Computed values

When the reaction of H3PO4 with AlCl2(H2O)–OAl(OH)2(H2O) (model compound for Al2O3) that cleaves the Al–O linkage in aqueous solution (with 3 extra explicit water molecules and 1 M etchant, route where the new group first attaches to the metal) is calculated with ωB97M-V/SMD//B3LYP-D4 (remark: this method missed its lab check; the change with temperature is unreliable; the metal has fewer neighbors than in many solids, so may react far more easily than its film; the metal may hold too few waters; ωB97M-V's barriers on metals are below measured ones; forms with a further bridge, which can be much lower, were left out), the free energy of activation ΔG_act (80 °C, max. rise from reactants or any prior minimum) is 33.9 kJ mol⁻¹, the log₁₀(k_TST/s⁻¹) per bond (80 °C, [etchant] = 1 M) is 7.9, the free energy of activation ΔG_act (160 °C, max. rise from reactants or any prior minimum) is 35.6 kJ mol⁻¹ and the log₁₀(k_TST/s⁻¹) per bond (160 °C, [etchant] = 1 M) is 8.7. When the aqueous cleavage of the Si-Ge bond of SiH2(GeH3)-GeH3 (a cluster model of SiGe) by HF (4 further explicit waters, etchant at 1 mol/L, associative path) is calculated with ωB97M-V/SMD//B3LYP-D4 (remark: this method missed its lab check; the change with temperature is unreliable; a structure keeps a stray imaginary mode; ωB97M-V's barriers for Ge and SiGe are far above those from measured etch rates), the free energy of activation ΔG_act (80 °C, max. rise from reactants or any prior minimum) is 102.3 kJ mol⁻¹ and the log₁₀(k_TST/s⁻¹) per bond (80 °C, [etchant] = 1 M) is -2.3. We ran ωB97M-V/SMD//B3LYP-D4 on the aqueous oxidation of the Si-Ge bond of Si(OH)3-GeH3 (a cluster model of SiGe) by H2SO5 (3 further explicit waters, etchant at 1 mol/L, its parts already together, multistep oxidation) (remark: this method missed its lab check; the change with temperature is unreliable; ωB97M-V's barriers for Ge and SiGe are far above those from measured etch rates) and found that its free energy of activation ΔG_act (80 °C, max. rise from reactants or any prior minimum) is 95.2 kJ mol⁻¹, its log10 k (Eyring, per bond, k in s⁻¹, 80 °C, 1 M preassociated etchant) is -1.2, its free energy of activation ΔG_act (130 °C, max. rise from reactants or any prior minimum) is 105.1 kJ mol⁻¹ and its log10 k (Eyring, per bond, k in s⁻¹, 130 °C, 1 M preassociated etchant) is -0.7. When the aqueous cleavage of the Ge-O bond of Ge(OH)3-OGe(OH)3 (a cluster model of GeO2) by HF2⁻ (no further explicit waters, etchant at 1 mol/L, associative path) is calculated with ωB97M-V/SMD//B3LYP-D4 (remark: this method missed its lab check; the change with temperature is unreliable; the vibrations don't confirm a saddle; with so few waters the barrier may be far off), the free energy of activation ΔG_act (80 °C, max. rise from reactants or any prior minimum) is 33.0 kJ mol⁻¹ and the log₁₀(k_TST/s⁻¹) per bond (80 °C, [etchant] = 1 M) is 8.0.